Simulation summary

[HSE06] O vacancy with added H near the amorphous Al₂O₃/amorphous InGaZnO₄ interface, distance from interface 2 into the amorphous InGaZnO₄: 6.6 Å (remark: one site in one model; a lower structure may be missing; the passivant doesn't stay bonded at the defect; includes a wider rearrangement of the stack; not checked against measurements): binding energy (positive if bound) relative to a free H atom (charge +2 before and after) = 1.97 eV, binding energy (positive if bound) relative to a free H atom (Fermi level at the VBM of amorphous InGaZnO4) = 5.57 eV, binding energy (positive if bound) relative to a free H atom (Fermi level at mid-gap of amorphous InGaZnO4) = 4.25 eV
[HSE06 + Boltzmann transport with a constant mean free path] Hf3Cu4Ge2 (P-62m), r2SCAN structure (remark: the same calculation in r2SCAN missed its lab check): apparent carrier density from the size of the mean Hall coefficient at 295 K = 1.28 ×10²² cm⁻³, Hall mobility at 295 K per nm of mean free path = 1.68 cm²/(V s)
[RPBE on rescaled rev-vdW-DF2 geometries] Ti substituting for one Ta atom at a depth of 2.2 Å in Ta(110) (remark: the same calculation in rev-vdW-DF2 missed its lab check on pure metals): substitution energy (Ti taken from solid Ti, Ta returned to solid Ta) = 0.13 eV, segregation energy (from the like site 4.6 Å deep, negative if this site is favored) = -0.03 eV
[RPBE on rescaled r²SCAN geometries] cubic Au (gold) (Fm3̄m, cubic), suspended (100)-oriented film, 3.1 nm in thickness,, 15-monolayer film, J ∥ [011], 300 K (remark: not checked against measurements): ballistic conductance per width (Fermi level shifted by -0.2 eV) = 34.1 G₀/nm, ballistic conductance per width (Fermi level shifted by -0.1 eV) = 34.5 G₀/nm, ballistic conductance per width (Fermi level shifted by +0.1 eV) = 34.6 G₀/nm, ballistic conductance per width (Fermi level shifted by +0.2 eV) = 34.8 G₀/nm
[G0W0 from r²SCAN + r²SCAN+rVV10 relaxation energies] wurtzite cadmium sulfide (P6₃mc, hexagonal), As atom occupying a Cd lattice site (remark: not converged with the cell's size; not checked against measurements): transition level above valence band (+1/0) = 2.18 eV
[PBEsol ΔSCF on r²SCAN+rVV10 geometries] hydroxylated α-cristobalite SiO₂(101) (single silanols, 4.9 OH/nm²), Cl atom (in AlClH2N; bonded to Al) of the adsorbed product of the step O-AlCl2* + NH3 → O-AlCl(NH2)* + HCl (earlier: AlCl3 monomer binds at O-H and loses Cl as HCl), θ = 0.61 nm⁻² (remark: its lab check passed, but had no case like this; the product may have lower forms): core-level Cl 2p3/2 binding energy (from the vacuum level of the adsorbate-free surface, calibrated to one measured line) = 205.08 eV
[RPBE-D3//r²SCAN+rVV10] MeSH adsorbed on β-Si3N4(0001) with 6.0 NH2 and 6.0 NH per nm², adsorbed as the whole molecule, 0.67 per square nanometre (remark: not checked against measurements): adsorption energy (negative if bound) = -0.36 eV
[r²SCAN with semicore states] In-Ga-Zn oxide (amorphous, 2:1:1 metal atomic ratio), O atom (bonded to 1 In, 1 Ga and 1 Zn at 1.80 to 2.07 Å), defect-free, melt-quenched sample 1 (remark: such values missed their lab check; a learned potential made the glass; the sign means little, as η is near 1): quadrupole coupling C_Q of ¹⁷O = 4.17 MHz
[DD-PBE0 + transition-state theory with r²SCAN prefactors] interstitial H in amorphous In-Ga-Zn oxide (In:Ga:Zn = 1:3:6), 154-atom sample no. 5 (remark: a learned potential made the glass; the activation energy is too high, to judge by measurements; the highest saddle's energy is only estimated): activation energy of the defect's diffusivity (charge +1, 100 to 400 °C) = 1.21 eV, log10 of the diffusivity's Arrhenius prefactor in cm²/s (charge +1, 100 to 400 °C) = -2.0
[RPBE//rev-vdW-DF2] Ta(NH)Br on N-terminated ε-TaN(101̄1) (remark: the same calculation in rev-vdW-DF2 missed its lab check): formation energy (against Ta(s), HBr(g), NH3(g) and H2(g)) = -2.70 eV
[RPBE//r²SCAN+rVV10] Si(100)-(2×1):H with one H per dimer atom, etch step (*Si)2(*SiH)SiH + HCl(g) → (*Si)2SiHCl + *SiH2 (HCl breaking the Si-Si dimer bond; doped with As; As in place of a subsurface Si, two bonds from the site), 1.18 nm² slab model (remark: not checked against measurements; a state is metallic, and so sensitive to the k-mesh): adsorption energy before reaction (negative if bound) = 0.07 eV
[r²SCAN+rVV10] Si₃₂C₁₆O₄₈H₃₂ model of organosilicate glass (SiCOH) in which one bridge in four is CH₂, reaction Si-O + H2 → Si-H + H-O of one molecule with one Si-O bond, for one 1.63 Å Si–O bond selected for low transition-state energy, attacked Si coordinated by 3 O and 1 C, leaving O by 2 Si, Si–O–Si angle 138° (remark: not checked against measurements; the glass is a bond-switching model): energy of the molecule beside the bond before it reacts (relative to the free gas and the empty glass) = -0.11 eV
[rev-vdW-DF2//r²SCAN+rVV10] a-Ta₂O₅ with an OH site density of 4.7 sites/nm², reaction O-H* + HfCp(OMe)3 → O-Hf(C5H5)(OMe)2* + MeOH (HfCp(OMe)3 = (cyclopentadienyl)trimethoxohafnium), slab cell with a surface area of 1.27 nm² (remark: r2SCAN+rVV10 missed its lab check on barriers; includes a rearrangement of the surface; one patch of a glass that a learned potential made; the slab has a lower form): activation barrier (from the adsorbed state) = 0.39 eV
[ωB97M-V//ωB97X-D3(BJ)] gaseous Ru(chd)(CO), name: carbonyl(1,3-cyclohexadiene)ruthenium: change in the cation's energy on relaxing from the neutral's geometry = -0.77 eV, change in the anion's energy on relaxing from the neutral's geometry = -0.16 eV
[rev-vdW-DF2] loss of one I atom from adsorbed IrI₃ to the Ir(111) surface, leaving IrI₂* and I*: Ir-I distance in the transition state (breaking bond) = 3.22 Å, magnitude of the transition state's imaginary frequency (rigid slab) = 20 cm-1, net Bader charge on the adsorbate in the transition state = 0.02 e, zero-point correction to the forward barrier = -0.01 eV
[optB88-vdW//rev-vdW-DF2] AlB2-type TaB2 (P6/mmm) (remark: not checked against measurements): harmonic enthalpy of formation at 298 K = -0.608 eV/atom
[PBEsol (partly with r²SCAN force constants) + T-matrix and Boltzmann transport] zinc-blende indium phosphide, La atom occupying an In lattice site, charge state q = 0 (remark: the same calculation in r2SCAN missed its lab check; from a small supercell, whose images affect the defect strongly): lattice thermal conductivity at 300 K (1e17 defects/cm³) = 50.4 W/(m K), lattice thermal conductivity at 300 K (1e18 defects/cm³) = 45.9 W/(m K), lattice thermal conductivity at 300 K (1e19 defects/cm³) = 32.1 W/(m K), lattice thermal conductivity at 300 K (1e20 defects/cm³) = 16.4 W/(m K), lattice thermal conductivity at 300 K (1e21 defects/cm³) = 6.79 W/(m K)
[rev-vdW-DF2] BI3 adsorbed on Mo(110) (remark: this method missed its lab check on binding energies; some starts fell apart, so it may be short-lived): harmonic free energy of adsorption at 10 Pa (200 °C) = -0.24 eV, harmonic free energy of adsorption at 10 Pa (300 °C) = 0.02 eV, harmonic free energy of adsorption at 10 Pa (400 °C) = 0.27 eV
[r²SCAN] the Ru adatom on hcp Ru(10-11), in a larger cell of 144 sites, ideal cut, lowest-energy termination (remark: not checked against measurements; uses lower magnetic states in which it wasn't relaxed): formation energy (against the bulk) = 0.81 eV
[r²SCAN] Si-terminated fluorite-type CoSi₂(111) with one F adatom per surface cell, surface termination: first layer 0.77 Å above second layer ((Co)), surface unit cell area 147 Å²: mean Si-F bond length between added atoms and the substrate = 1.61 Å
[r²SCAN+rVV10] free-standing h-BN monolayer with an K adatom (remark: such values missed their lab check): transition level above valence band (+1/0) = 2.81 eV, transition level relative to the vacuum level (+1/0) = -3.23 eV
[harmonic transition-state theory on r²SCAN+rVV10//rev-vdW-DF2] surface reaction Ti(CH₃)₂_ads + H_ads → Ti(CH₃)_ads + CH₄_ads on Al-terminated Al₃Ti(110) (remark: the same calculation in rev-vdW-DF2 missed its lab check on barriers; the saddle is only one stage's, and another may be higher; a lower minimum lies just before the saddle; DFT didn't follow the whole path): log10 of the forward rate constant in s⁻¹ (200 °C, per site at unit coverages) = 4.8, log10 of the forward rate constant in s⁻¹ (300 °C, per site at unit coverages) = 6.4, log10 of the forward rate constant in s⁻¹ (400 °C, per site at unit coverages) = 7.5
[r²SCAN] hexagonal Pd₂Si (palladium silicide) (P6̄2m, hexagonal), one O atom captured by the Pd monovacancy, most stable of the nonequivalent Pd vacancy sites, O neighboring 2 Si (remark: rough, from a coarse k-mesh): relaxation volume = 5.7 Å³
[r²SCAN + T-matrix and Boltzmann transport] cassiterite (tin dioxide), Ga atom occupying a Sn lattice site, net charge -1 per defect, number density 1 x 10^20/cm^3, scattering by free charge carriers excluded (remark: this method missed its lab check on dopants that give free carriers; the defect's scattering is probably a little low): lattice thermal conductivity at 300 K (perpendicular to c) = 37.5 W/(m K), lattice thermal conductivity at 300 K (along c) = 54.8 W/(m K)